Compound & Symmetry & Functional & Remark & ΔH_f [eV/atom] \\
\hline
ordered Sn₂.₅Ge₀.₅C₂ & No. 156 & PBEsol & - & 0.76 \\
C5 Pb1 Si4 & No. 160 & LDA & - & 0.25 \\
InVO4 & I41/a & MS2 & doubtful: it includes the strain energy of another functional's geometry & -2.12 \\
Hf1 O5 W1 & No. 26 & PW91 & doubtful: it includes the strain energy of another functional's geometry & -2.66 \\
Rb2SnPbI6 & P4/mmm & PET-MAD-S 1.6 (machine-learned potential) & - & -1.19 \\
ZnIn2Se4 & Fd-3m & MACE-MPA-0 (machine-learned potential) & - & -0.55 \\
Ge1 Pb7 & No. 215 & WC & doubtful: it includes the strain energy of another functional's geometry & 0.33 \\
LiNbO3-type ZnGeO3 & R3c & SevenNet-l3i5 (machine-learned potential) & - & -1.48 \\